Calculated properties

Compound & Symmetry & Case & Theory & Remark & Surface energy [J/m²] \\
\hline
NiSi & Pmmn & (100) surface, 5.9 Å film & PBEsol & - & 1.79 \\
HfTi$_2$C$_3$(10$\bar{1}$0) surface & P$\bar{3}$m1, no. 164 & slab thickness = 10.9 Å & r²SCAN & doubtful: it includes the strain energy of another functional's geometry & 4.27 \\